Calculated properties

SrRhBi2 (P4/nmm), (102) surface / r2SCAN+rVV10 / work function Φ 3.9 eV
C2OZr8 (C2/m), (110)-oriented surface / r2SCAN / work function Φ 3.3 eV
C2NbV3 (Imma), (110)-oriented surface / r2SCAN+rVV10 / work function Φ 4.6 eV
FeGaMn4 (C2/m), (201)-oriented surface / r2SCAN / work function Φ 4.0 eV